DFT results

At the transition-state theory on r²SCAN+rVV10 level, the reaction MoCl4* + H2 → MoHCl3* + HCl on Si(100)-(2×1), with one H on each dimer atom, carrying the product of Si-H* + MoCl5 → Si-MoCl4* + HCl (surface cell area 1.18 nm², p = 10 Pa) (remark: not checked against measurements) shows an Arrhenius activation energy for reaction from the adsorbed state (250 °C) of 0.76 eV, a log10 of the first-order pre-exponential factor for reaction of the adsorbed species in s⁻¹ at 250 °C of 9.2, a decadic logarithm of the rate coefficient in s⁻¹ for reaction out of the adsorbed state at 250 °C of 1.9, a log kb (base 10, backward reaction, s⁻¹) at 250 °C of 11.0, an Ea,des of the gaseous product at 250 °C (Arrhenius) of 0.15 eV and a log10 of the pre-exponential of the product desorption step in s⁻¹ at 250 °C of 13.9.
According to DFT (r2SCAN), an interstitial W atom in ferroelectric LiTaO3 in R3c, #161 (remark: the spin is unsure; a lower state may be missing; the guest may have taken a host atom's site) has a no. of unpaired e⁻ (charge +6) of 0.0, a no. of unpaired e⁻ (charge +5) of 1, a no. of unpaired e⁻ (charge +4) of 2, a no. of unpaired e⁻ (charge +3) of 3, a no. of unpaired e⁻ (charge +2) of 2 and a W local moment for q = +5 (PAW sphere) of 0.80 Bohr magnetons.
According to r²SCAN+rVV10, a Zr atom (in C9H24N3Zr; bonded to 3 N, and to 2 O of the surface) of the adsorbed product of the step O-H* + Zr(NEtMe)4 → O-Zr(NEtMe)3* + HNEtMe on α-cristobalite SiO2(101) surface with 4.9 single silanol groups per nm² (coverage 0.61 × 10¹⁴ cm⁻²) (remark: the product may have lower forms) has a shortest Zr–N bond length of 2.05 Å, a largest bond length d(Zr–N) of 2.14 Å, a length of the shortest bond from zirconium to surface oxygen of 2.01 Å, a Zr-O bond length to surface (max) of 2.55 Å and a height relative to the topmost heavy atom of the surface before adsorption of 1.4 Å.
According to rev-vdW-DF2//r²SCAN+rVV10, the removal of one surface atom as H2O(g) on initially clean monoclinic ZrO2(-111) with 1.5 HCl per nm² adsorbed (1.33 nm² supercell) (remark: not checked against measurements; an upper bound) has an energy required for removal at the least strongly held site found, any ligands being taken from the surface of 2.26 eV.
At the transition-state theory on CCSD(T)//PBE0-D3(BJ) level, the gas-phase reaction Hf(NMe2)4 + NH3 → Hf(NH2)(NMe2)3 + HNMe2 (remark: not checked against measurements; the barrier from the reactants' complex may be much higher) shows a log10 of the effective first-order rate constant in s⁻¹ for 100 Pa of coreactant at 200 °C of 0.1, a log10 of the effective first-order rate constant in s⁻¹ for 100 Pa of coreactant at 300 °C of 0.4 and a log10 of the effective first-order rate constant in s⁻¹ for 100 Pa of coreactant at 400 °C of 0.7.
According to HSE06 on r²SCAN geometries, an H atom (neighbours Ga at 1.60 Å (which has 3 O), In at 2.14 Å (5 O); nearest O at 2.54 and 2.58 Å) at interstitial H (charge -1; as H on metal; nearest metals Ga at 1.6 Å, In at 2.1 Å, Ga at 2.9 Å, Ga at 3.3 Å and Ga at 3.7 Å) in amorphous 2:1:1 indium-gallium-zinc oxide (remark: such values missed their lab check, which had only other elements; a learned potential made the glass; usually not the lowest form at this charge; includes a lasting rearrangement of the glass) has a C_Q(²H) of 0.066 MHz and an electric field gradient asymmetry parameter of 0.29.
According to DFT (r2SCAN), Mo2C in Pbcn has an average Bader atomic charge, Mo of 0.77 e and an average Bader atomic charge, C of -1.54 e.
According to RPBE//rev-vdW-DF2, the reaction BC* → B* + C* on Al/Rh-terminated RhAl(110) has an intrinsic activation energy of the surface step, from the adsorbed reactant of 1.62 eV.
At the HSE06 on r²SCAN geometries level, an In atom (bonded to 5 O; to 6 O without the defect; 2.73 Å from the defect) at an O vacancy (charge +2; the missing O was bonded to 2 In and 1 Ga; nearest metals Ga at 1.7 Å, In at 2.5 Å, In at 2.7 Å, Zn at 3.1 Å and In at 3.4 Å) in a-InGaZnO4 (low density, 4.75 g/cc) (remark: such values missed their lab check, which had only other elements; a learned potential made the glass) shows a quadrupole coupling constant C_Q of ¹¹⁵In of 310 MHz.
At the PBEsol on HSE06 geometries level, substitutional N on the O site neighboring an interstitial H atom in HfSiO4 in I41/amd, #141 (+1 charge state, S = 1/2, symmetry close to C1) (remark: this charge is never the stable one) shows a sum of H atomic spin populations of 0.03 electrons, a sum of Hf atomic spin populations of 0.01 electrons, a sum of N atomic spin populations of 0.61 electrons, a sum of O atomic spin populations of 0.35 electrons and a sum of Si atomic spin populations of 0.00 electrons.
At the DFT (r2SCAN) level, Al_Zn with added H near the a-Al2O3/a-InGaZn4O7 interface (0.1 Å deep in a-InGaZn4O7, measured from interface 1) (remark: one site in one model; shallow levels aren't counted; the passivant doesn't stay bonded at the defect; its depth differs with its charge) shows an equilibrium charge state over the entire bandgap of amorphous InGaZn4O7 of 2 e.
At the hybrid DFT (HSE06) level, Si on the N site neighboring a vacant N site in beta-Si3N4 (on N bonded to 3 Si at 1.73 Å on average and N bonded to 3 Si at 1.74 Å on average, magnetization 1 μB per cell at charge +1 and 0 μB per cell at charge 0, not the lowest-energy form at charge 0) (remark: such values missed their lab check) shows a Franck–Condon shift dFC in charge state +1, from the geometry of charge state 0 of 0.90 eV, a S (q = +1, from the q = 0 geometry) of 16, an effective vibrational energy ħΩ of the charge +1 state along the +1/0 configuration coordinate of 50 meV, a Franck–Condon shift dFC in charge state 0, from the geometry of charge state +1 of 0.94 eV, a S (q = 0, from the q = +1 geometry) of 15 and an effective vibrational energy ħΩ of the charge 0 state along the +1/0 configuration coordinate of 54 meV.
At the PBEsol on r²SCAN geometries level, Ni diffusion by exchange with a vacancy in HfN in Fm-3m, #225 (occupying the N lattice site, associated with a missing N atom) (remark: not checked against measurements) shows a binding energy of the solute–vacancy pair (positive values mean binding) of 0.11 eV.
According to r²SCAN + a Boltzmann size-effect model, LuNi4B in P6/mmm, #191 (single-crystalline, specularity parameter p = 0, average over crystal orientations) (remark: not checked against measurements; its bulk resistivity comes from a calculation that missed its lab check) has a 295 K resistivity of a 5 nm-thick film of 39.9 micro-ohm cm, a 295 K resistivity of a 10 nm-thick film of 30.5 micro-ohm cm, a 295 K resistivity of a 20 nm-thick film of 25.5 micro-ohm cm and a 295 K resistivity of a 50 nm-thick film of 22.6 micro-ohm cm.
At the HSE06 on r²SCAN+rVV10 geometries level, α-PbO2-type TiO2 with 2 Al for Ti and 1 O vacancy in 12 formula units (one quasi-random cell, stress-free) (remark: the same calculation in r2SCAN+rVV10 missed its lab check; these methods wrongly put other TiO2 phases below rutile; the α-PbO2-type cell's phonons weren't tested) shows a total energy referenced to the rutile polymorph of 24.0 meV per formula unit.
At the PBE0-D3(BJ) level, the gas-phase reaction TeCl(NH2) → TeCl + NH2 shows an interatomic distance from tellurium to the nitrogen atom of the leaving ligand in the reactant of 1.970 Å, an overall Wiberg-Mayer bond order between the leaving ligand and the rest of the complex of 1.02, a k_rel (relaxed force constant) of the bond undergoing dissociation of 289 N/m, a Σq_Bader over the atoms of the leaving ligand, reactant state of -0.41 e and a bond snapping energy (electronic, unrelaxed fragments) of 277 kJ/mol.
At the LAK on r²SCAN geometries level, an O atom (bonded to 1 In and 3 Zn; 3.28 Å from the defect) at an O vacancy holding one H (charge -1; as H on metal; the missing O was bonded to 4 Zn; nearest metals Zn at 1.8 Å, Zn at 1.9 Å, Zn at 2.2 Å, Zn at 2.8 Å and Zn at 3.4 Å) in amorphous indium zinc oxide with an atomic In:Zn ratio of 1:5 (remark: such values missed their lab check; a learned potential made the glass; it may ionize in a larger cell; metals trap two of the electrons, and in HSE06 such forms are almost never as stable as charge +1) shows a nuclear quadrupole coupling constant C_Q of ¹⁷O of 5.23 MHz.
According to r²SCAN+rVV10, the reaction Al-O + H2O → Al-OH + H-O of one molecule with one Al-O bond in amorphous Al2O3 (at one 1.95 Å bond picked as typical, with the attacked Al bonded to 5 O, and the leaving O to 3 Al at angles of 98° and 121° to the bond, with the molecule beside it, before it reacts) (remark: a learned potential made the glass; other bonds change too) has a Bader charge on Al at the site of attack of 2.50 e, a QTAIM charge of the leaving O atom of -1.67 e, a q_Bader(O of the molecule) of -1.38 e and a QTAIM charge of the transferred H atom of 0.65 e.
At the ωB97M-V/SMD//B3LYP-D4 with no outer waters level, the aqueous conversion of [Pb(C2H2N3)(H2O)3]⁺ (distorted seesaw, singlet, ligand bound by 1 ring N) to [Pb(C2H2N3)(H2O)4]⁺ (square pyramidal, singlet, ligand bound by 1 ring N) (balanced by liquid water; ligand, in any protonation state: 1,2,4-triazole) (remark: not checked against measurements) shows a ΔG°(25 °C) of 4.7 kJ/mol.
According to rev-vdW-DF2//r²SCAN+rVV10, the reaction Mo(C6H6)2 → C12H11Mo* + H* (by C-H scission, with the H going to the surface's N) on clean (100) surface of TiN (surface cell area 1.16 nm²) (remark: not checked against measurements; a structure isn't fully relaxed) has an energy change of reaction from isolated reactants to adsorbed products of 0.19 eV.
According to RPBE on r²SCAN geometries, Cu on Nb's site in NbB2 in P6/mmm (remark: not checked against measurements) has an E_sol(Cu), μ_Cu = E_bulk(Cu), μ_Nb = E_bulk(Nb) of 2.65 eV.
According to DFT (r2SCAN), Cu on the Al site in Cu2Al3 in P-3m1, #164 (2d Wyckoff site of Al) has a relaxation volume V_rel calculated with a supercell of 180 lattice sites of -4.4 Å^3, a nearest defect atom–Cu distance of 2.52 Å and a Bader charge of the Cu defect atom of -0.32 e.
At the hybrid DFT (HSE06) level, an interstitial Cl atom in cubic diamond (C) (charge state -1) (remark: from a small supercell, whose images affect the defect strongly) shows a shortest Cl–C interatomic distance of 1.45 Å, a spring constant for stretching between chlorine and the closest carbon atom of 64.4 eV/Å², an interatomic distance r(Cl–C) to the 2nd through 3rd closest C atoms of 1.66 Å and a k_stretch(Cl–C) for the 2nd–3rd closest C atoms to Cl of 13.7 eV/Å².
At the DFT-PBEsol level, the band of the symmetric C-H stretch of CH3 bonded to Si (3 modes per cell) at the reacting site after the step SiMe3(NMe2) → SiMe3* + NMe2* on clean (-111) surface of HfO2 in the monoclinic phase (1.3 nm² surface cell) (remark: such values missed their lab check in r2SCAN+rVV10; the product may have lower forms) shows an intensity-weighted centroid of the harmonic frequencies of 2944 cm⁻¹.